Simulation summary

At the r2SCAN level, FeCoNiPt intermetallic (space group Pmmm, #47) shows an electrons per atom (filled shells, Pt 5d) of 9.0 and a band centre from the Fermi level (filled shells, Pt 5d) of -4.00 eV.
According to r2SCAN, the nickel platinum tin silicide Ni2Pt2SnSi (space group P4mm, #99) has an electrons per atom (filled shells, Sn 5p) of 2.9, a band centre from the Fermi level (filled shells, Sn 5p) of -4.74 eV, an electrons per atom (filled shells, Si 3p) of 2.9 and a band centre from the Fermi level (filled shells, Si 3p) of -5.47 eV.
According to r2SCAN, Y3RuCu intermetallic (space group Pmmn, #59) has an electrons per atom (filled shells, Y 4d) of 2.0, a band centre from the Fermi level (filled shells, Y 4d) of -1.77 eV, an electrons per atom (filled shells, Ru 4d) of 7.6, a band centre from the Fermi level (filled shells, Ru 4d) of -1.99 eV, an electrons per atom (filled shells, Cu 3d) of 9.7 and a band centre from the Fermi level (filled shells, Cu 3d) of -3.30 eV.
At the r2SCAN level, TaCr intermetallic (space group P6_3/mmc, #194) shows an electrons per atom (filled shells, Ta 5d) of 4.0, a band centre from the Fermi level (filled shells, Ta 5d) of -2.35 eV, an electrons per atom (filled shells, Cr 3d) of 5.2 and a band centre from the Fermi level (filled shells, Cr 3d) of -2.01 eV.